Computed values

We ran PET-OMat-S (machine-learned potential) on tin incorporated on the indium sublattice in Hf6PdIn2 [P-62m] (1 in every 6 substituted) and found that its energy of substitution is -0.7 eV. When Ge substituting for Ga (4-fold site) in Sr2Pt4Ga3Si [C222] (1 in 9) is calculated with MACE-MPA-0 (machine-learned potential) (remark: doubtful: it relaxed to a cell whose proportions differ from the given one's by over 8%), the energy of substitution is 0.2 eV.